Simulation summary

Q: What does GGA-PBEsol give for Na4Cd4P2BiSb in Pm, No. 6?
A: The reflectance at 589 nm is 38.32 %, the refractive index at 589 nm is 3.600, the extinction coefficient at 589 nm is 1.478, the refractive index at 193 nm is 0.729 and the extinction coefficient at 193 nm is 1.972.